DFT results

## BaBi₆O₂₀P₄ (P1̄, #2)
r²SCAN+SOC results
spin splitting ΔEVB: 0.00 meV
α (VB spin splitting): 0.00 eV Å
conduction-band spin splitting: 0.00 meV
spin-splitting coefficient αCB: 0.00 eV Å

## Zn2InSbO6 (R3)
r²SCAN+SOC results
spin splitting ΔEVB: 13 meV
α (VB spin splitting): 0.08 eV Å
conduction-band spin splitting: 0.00 meV